First-principles data

- SrCaMg4O6 (C2): vdW-DF-cx (remark: doubtful: it includes the strain energy of another functional's geometry) formation energy -2.9 eV per atom